Computed values

| Compound | Symmetry | Functional | Result |
|---|---|---|---|
| hexagonal bismuth(III) phosphate | P3_121, No. 152 | r2SCAN | mean Bader charge (Bi) 2.16 e; mean Bader charge (P) 3.87 e; mean Bader charge (O) -1.51 e |
| VW2B4 | Immm, No. 71 | r2SCAN | mean Bader charge (V) 1.32 e; mean Bader charge (W) 0.78 e; mean Bader charge (B) -0.72 e |
| cubic Ag2O | Pn-3m | r2SCAN | mean Bader charge (Ag) 0.51 e; mean Bader charge (O) -1.02 e |
| LaW9O28 | P6mm, No. 183 | r2SCAN+U | mean Bader charge (La) 2.18 e; mean Bader charge (W) 3.17 e; mean Bader charge (O) -1.10 e |
| La3Ni2PtZn3 | P-62m, No. 189 | r2SCAN | mean Bader charge (La) 1.30 e; mean Bader charge (Ni) -1.06 e; mean Bader charge (Pt) -1.40 e; mean Bader charge (Zn) -0.12 e |
| Ba2Ag2F7 | C2/m | r2SCAN | mean Bader charge (Ag) 1.01 e; mean Bader charge (Ba) 1.71 e; mean Bader charge (F) -0.78 e |
| Ti3Pd4As4 | Pm, No. 6 | r2SCAN | mean Bader charge (Ti) 1.48 e; mean Bader charge (Pd) -0.42 e; mean Bader charge (As) -0.69 e |
| Ca6Pt5Ag | Cmmm, No. 65 | r2SCAN | mean Bader charge (Ca) 1.37 e; mean Bader charge (Pt) -1.49 e; mean Bader charge (Ag) -0.73 e |
| Mg4MnSe5 | I-4, No. 82 | r2SCAN+rVV10 | mean Bader charge (Mg) 1.65 e; mean Bader charge (Mn) 1.14 e; mean Bader charge (Se) -1.55 e |
| CaCo(PO4)2 | C2/m, No. 12 | r2SCAN+U | mean Bader charge (Ca) 1.69 e; mean Bader charge (Co) 1.88 e; mean Bader charge (P) 3.88 e; mean Bader charge (O) -1.42 e |
| Cs2KSmCl6 | Fm-3m, No. 225 | r2SCAN+rVV10 | mean Bader charge (Cs) 0.90 e; mean Bader charge (K) 0.84 e; mean Bader charge (Sm) 2.12 e; mean Bader charge (Cl) -0.79 e |
| BaNiZn11 | C2/m, No. 12 | r2SCAN | mean Bader charge (Ba) 1.09 e; mean Bader charge (Ni) -0.38 e; mean Bader charge (Zn) -0.06 e |
| CoGe (cobalt monogermanide) | P6/mmm, No. 191 | r2SCAN | mean Bader charge (Co) -0.16 e; mean Bader charge (Ge) 0.16 e |
| In2GaCrO6 | R3 | r2SCAN+U | mean Bader charge (In) 1.96 e; mean Bader charge (Ga) 2.00 e; mean Bader charge (Cr) 1.88 e; mean Bader charge (O) -1.30 e |
| Y2MgS4 | Pnma, No. 62 | r2SCAN | mean Bader charge (Y) 2.08 e; mean Bader charge (Mg) 1.68 e; mean Bader charge (S) -1.46 e |
| Ca4YPd5 | P4/mmm, No. 123 | r2SCAN | mean Bader charge (Ca) 1.34 e; mean Bader charge (Y) 1.67 e; mean Bader charge (Pd) -1.40 e |
| Ti3SbTe3 | P6_3/m, No. 176 | r2SCAN+rVV10 | mean Bader charge (Ti) 1.36 e; mean Bader charge (Sb) -1.22 e; mean Bader charge (Te) -0.95 e |
| MnFe3Co4 | P4/mmm, No. 123 | r2SCAN | mean Bader charge (Mn) 0.46 e; mean Bader charge (Fe) 0.26 e; mean Bader charge (Co) -0.31 e |
| Cu3Zn2Al2 | R-3m, No. 166 | r2SCAN | mean Bader charge (Cu) -1.03 e; mean Bader charge (Zn) 0.09 e; mean Bader charge (Al) 1.46 e |
| CsAsBrF3 | P-1, No. 2 | r2SCAN | mean Bader charge (Cs) 0.92 e; mean Bader charge (As) 1.95 e; mean Bader charge (Br) -0.69 e; mean Bader charge (F) -0.72 e |
| La2Co2GaC | Immm, No. 71 | r2SCAN | mean Bader charge (La) 1.43 e; mean Bader charge (Co) -0.46 e; mean Bader charge (Ga) -0.54 e; mean Bader charge (C) -1.38 e |
| Ni3Rh2Pt4 | C2/m, No. 12 | r2SCAN | mean Bader charge (Ni) 0.40 e; mean Bader charge (Rh) 0.06 e; mean Bader charge (Pt) -0.33 e |
| SrMgCo2Ge2 | P-3m1, No. 164 | r2SCAN | mean Bader charge (Sr) 1.38 e; mean Bader charge (Mg) 1.60 e; mean Bader charge (Co) -0.52 e; mean Bader charge (Ge) -0.96 e |
| CaScPuO6 | P-31c, No. 163 | r2SCAN+U | mean Bader charge (Ca) 1.67 e; mean Bader charge (Sc) 2.09 e; mean Bader charge (Pu) 2.75 e; mean Bader charge (O) -1.08 e |